Computed values

C20H16 (space group P-1), at 1.5 GPa by HSE06+D3 -> calculated band gap 3.70 eV
AuNi2Ti2 (space group P4/mbm) by HSE06 -> calculated band gap 0.00 eV
C6Cl6 (space group P21/c), +1% biaxial strain in the (100) plane by r2SCAN+D3(BJ) -> calculated band gap 3.60 eV
TaPd3TeSe7 (space group Pm) by TASK -> calculated band gap 0.00 eV
HgAg2GeSSe3 (space group Cm) by CAM-B3LYP -> calculated band gap 3.10 eV
LaSrO4 (space group Cm) by r2SCAN -> calculated band gap 0.00 eV
Al3B4P5As2 (space group Imm2) by AM05 -> calculated band gap 0.00 eV
V3B4 (space group Immm), +3% uniaxial strain along [001] by LDA -> calculated band gap 0.00 eV
Hf4CN2 (space group P-1) by HISS -> calculated band gap 0.00 eV
Sr2CaGa2As4 (space group C2/m), -3.6% biaxial strain in the (001) plane by HSE06 -> calculated band gap 0.44 eV
Nb10Ge7 (space group P-31m) by HSE06 -> calculated band gap 0.00 eV
Ag6AsPO8 (space group R3), -1.5% biaxial strain in the (10-10) plane by r2SCAN -> calculated band gap 0.59 eV
CuNiSrSi (space group P63mc), +0.8% uniaxial strain along [11-20] by v2-sregTM -> calculated band gap 0.00 eV
GaInCd2Ag2 (space group Pm), +2.4% biaxial strain in the (001) plane by r2SCAN+D3(BJ)-ATM -> calculated band gap 0.00 eV
AlGa2In3P6 (space group Pm), at 1.5 GPa by r2SCAN -> calculated band gap 1.66 eV
Ni3Cr (space group Pmmm), +1.5% biaxial strain in the (001) plane, other dimensions held by LDA -> calculated band gap 0.00 eV
Al6N5As (space group R3), +0.5% biaxial strain in the (0001) plane by DD-RSH-CAM -> calculated band gap 3.43 eV
Co5Hf4Mg (space group P4/mmm) by LAK -> calculated band gap 0.00 eV
Ta2O5 (space group C2/m), +0.8% uniaxial strain along [001] by HSE06 -> calculated band gap 4.74 eV [experimental value: unstrained Ta2O5 (phase not stated): band gap 4.0 eV (approximate)]
TlY2CsS4 (space group P-6m2), on the lattice of CsY2TlSe4 by DSH -> calculated band gap 3.16 eV
AlK3F6 (space group Fm-3m), -1% biaxial strain in the (001) plane by evGW@r2SCAN -> calculated band gap 11.94 eV
TiInTlKCl6 (space group R3), +1% biaxial strain in the (11-20) plane by HSE06 -> calculated band gap 2.57 eV
MoVB3 (space group Amm2), Amm2 order with 39% unlike pairs by HSE06 -> calculated band gap 0.00 eV
Mo2Ti2C3 (space group R-3m) by optB88-vdW -> calculated band gap 0.00 eV